{"compound": "K2UTe3", "space_group": "C2/m", "method": "r²SCAN+rVV10", "elastic constant (C11) [GPa]": 48.1, "elastic constant (C12) [GPa]": 15.0, "elastic constant (C13) [GPa]": 16.6, "elastic constant (C22) [GPa]": 48.1, "elastic constant (C23) [GPa]": 16.7, "elastic constant (C33) [GPa]": 37.6}
{"compound": "TaCoGe", "space_group": "F-43m", "method": "r2SCAN", "elastic constant (C11) [GPa]": 354, "elastic constant (C12) [GPa]": 132, "elastic constant (C44) [GPa]": 118}